DFT results

When polar o-phase (Pca21) Hf₀.₅Zr₀.₅O₂(001) with RhAl(110) top and bottom contacts shorted together (8 cation planes thick, ordered alloy, CsCl-type RhAl strained to fit the film, abrupt single-domain model, polarization counted from cubic fluorite, planes counted from the interface that the polarization points away from) is calculated with r2SCAN+rVV10 (remark: not checked against measurements), the mean cation Bader charge in cation plane 1 is 2.52 e, the mean cation Bader charge in cation plane 2 is 2.67 e, the mean cation Bader charge in cation plane 3 is 2.67 e, the mean cation Bader charge in cation plane 4 is 2.67 e, the mean cation Bader charge in cation plane 5 is 2.67 e and the mean cation Bader charge in cation plane 6 is 2.67 e.

We ran r2SCAN+rVV10 on a short-circuited Ru(0001)/Hf₀.₅Zr₀.₅O₂(111)/Ru(0001) capacitor with a polar Pca2_1 film (6 cation planes thick, ordered alloy, hcp Ru strained to fit the film, abrupt single-domain model, polarization counted from cubic fluorite, polarized from bottom to top, with one added H atom just under cation plane 6 from the bottom (by its place in the cubic fluorite), one per 45 Å², neutral cell, planes counted from the interface that the polarization points away from) (remark: not checked against measurements) and found that its mean cation Bader charge in cation plane 1 is 2.57 e, its mean cation Bader charge in cation plane 2 is 2.67 e, its mean cation Bader charge in cation plane 3 is 2.67 e, its mean cation Bader charge in cation plane 4 is 2.67 e, its mean cation Bader charge in cation plane 5 is 2.67 e and its mean cation Bader charge in cation plane 6 is 2.46 e.

When a polar orthorhombic Hf₀.₅Zr₀.₅O₂(001) thin film (space group Pca2_1) with silicon-terminated CoSi₂(001) top and bottom electrodes shorted together (10 cation planes thick, ordered alloy, fluorite-type CoSi2 strained to fit the film, abrupt single-domain model, polarization counted from cubic fluorite, planes counted from the interface that the polarization points away from) is calculated with r2SCAN+rVV10 (remark: not checked against measurements; the electrode is strained by up to 5.1%), the mean cation Bader charge in cation plane 1 is 2.59 e, the mean cation Bader charge in cation plane 2 is 2.67 e, the mean cation Bader charge in cation plane 3 is 2.67 e, the mean cation Bader charge in cation plane 4 is 2.67 e, the mean cation Bader charge in cation plane 5 is 2.67 e and the mean cation Bader charge in cation plane 6 is 2.67 e.

When a shorted metal-ferroelectric-metal structure of Pca2_1 Hf₀.₅Zr₀.₅O₂(001) with Ti-terminated TiN(111) as top and bottom electrodes (6 cation planes thick, ordered alloy, rock-salt TiN strained to fit the film, abrupt single-domain model, polarization counted from cubic fluorite, planes counted from the interface that the polarization points away from) is calculated with r2SCAN+rVV10 (remark: not checked against measurements; the film became distorted at an interface), the mean cation Bader charge in cation plane 1 is 2.18 e, the mean cation Bader charge in cation plane 2 is 2.67 e, the mean cation Bader charge in cation plane 3 is 2.67 e, the mean cation Bader charge in cation plane 4 is 2.64 e, the mean cation Bader charge in cation plane 5 is 2.54 e and the mean cation Bader charge in cation plane 6 is 1.97 e.

We ran r2SCAN+rVV10 on a shorted capacitor of tetragonal (P4mm) PbTiO3 (001) between SrO-ended SrRuO3(001) electrodes (17 cation planes thick, ending in TiO2, cubic perovskite SrRuO3 strained to fit the film, abrupt single-domain model, with Hf in place of all the outermost cations at its top interface, polarized away from the top interface, planes counted from the interface that the polarization points away from) (remark: not checked against measurements) and found that its mean cation Bader charge in cation plane 1 is 2.57 e, its mean cation Bader charge in cation plane 2 is 1.38 e, its mean cation Bader charge in cation plane 3 is 2.32 e, its mean cation Bader charge in cation plane 4 is 1.44 e, its mean cation Bader charge in cation plane 5 is 2.31 e and its mean cation Bader charge in cation plane 6 is 1.44 e.

We ran r2SCAN+rVV10 on a short-circuited Mo(110)/Hf₀.₅Zr₀.₅O₂(001)/Mo(110) capacitor with a polar Pca2_1 film (8 cation planes thick, ordered alloy, bcc Mo strained to fit the film, abrupt single-domain model, polarization counted from cubic fluorite, with Ta in place of all the outermost cations and 1/2 O added for each outermost cation at its top interface, polarized toward the top interface, planes counted from the interface that the polarization points away from) (remark: not checked against measurements) and found that its mean cation Bader charge in cation plane 1 is 2.44 e, its mean cation Bader charge in cation plane 2 is 2.67 e, its mean cation Bader charge in cation plane 3 is 2.67 e, its mean cation Bader charge in cation plane 4 is 2.67 e, its mean cation Bader charge in cation plane 5 is 2.67 e and its mean cation Bader charge in cation plane 6 is 2.67 e.

When ferroelectric orthorhombic (Pca2_1) Hf₀.₅Zr₀.₅O₂(001) sandwiched between short-circuited Ir(001) electrodes (t_FE = 8 cation layers, ordered cations, fcc-Ir strained to the FE lattice, abrupt monodomain model, P vs. cubic fluorite, layer 1 at the interface P points away from) is calculated with r2SCAN+rVV10 (remark: not checked against measurements; the electrode is strained by up to 7.4%; an electrode reconstructed), the mean cation Bader charge in cation plane 1 is 2.59 e, the mean cation Bader charge in cation plane 2 is 2.67 e, the mean cation Bader charge in cation plane 3 is 2.67 e, the mean cation Bader charge in cation plane 4 is 2.67 e, the mean cation Bader charge in cation plane 5 is 2.67 e and the mean cation Bader charge in cation plane 6 is 2.67 e.

We ran r2SCAN+rVV10 on a short-circuited SrRuO₃/BaTiO₃/SrRuO₃ (001) capacitor with a tetragonal P4mm film and RuO₂-terminated electrodes (17 cation planes thick, ending in BaO, cubic perovskite SrRuO3 strained to fit the film, abrupt single-domain model, with La in place of all the outermost cations at its top interface, polarized away from the top interface, planes counted from the interface that the polarization points away from) (remark: not checked against measurements) and found that its mean cation Bader charge in cation plane 1 is 2.16 e, its mean cation Bader charge in cation plane 2 is 2.30 e, its mean cation Bader charge in cation plane 3 is 1.56 e, its mean cation Bader charge in cation plane 4 is 2.29 e, its mean cation Bader charge in cation plane 5 is 1.56 e and its mean cation Bader charge in cation plane 6 is 2.29 e.

When a short-circuited W(110)/Hf₀.₅Zr₀.₅O₂(001)/W(110) capacitor with a polar Pca2_1 film (8 cation planes thick, ordered alloy, bcc W strained to fit the film, abrupt single-domain model, polarization counted from cubic fluorite, with Ta in place of all the outermost cations and 1/2 O added for each outermost cation at its top interface, polarized toward the top interface, planes counted from the interface that the polarization points away from) is calculated with r2SCAN+rVV10 (remark: not checked against measurements), the mean cation Bader charge in cation plane 1 is 2.43 e, the mean cation Bader charge in cation plane 2 is 2.67 e, the mean cation Bader charge in cation plane 3 is 2.67 e, the mean cation Bader charge in cation plane 4 is 2.67 e, the mean cation Bader charge in cation plane 5 is 2.67 e and the mean cation Bader charge in cation plane 6 is 2.67 e.